Within GGA-PBE, Zn2BeCd2Mg3S8 [Cmm2] (remark: doubtful: it includes the strain energy of another functional's geometry) is found to have a heat of formation of -1.0 eV/atom.
Co2NiCu2 [Immm] was studied in DFT-LDA (remark: doubtful: it includes the strain energy of another functional's geometry), where its heat of formation equals 0.1 eV/atom.
InGaSc2O6 [Cm] was studied in GGA-PBEsol, where its heat of formation equals -2.6 eV/atom.
Within PET-MAD-S 1.6 (machine-learned potential), CdSrF4 [R-3m] is found to have a heat of formation of -3.4 eV/atom.